Simulation summary

formula	space group	case	method	average Pt 4f7/2 binding energy in the initial-state approximation [eV]	range of initial-state Pt 4f7/2 binding energies across sites [eV]
PtMo₂₄W₇	Fm3̄m, no. 225	element: Pt	r2SCAN, initial state alone	71.77	0.00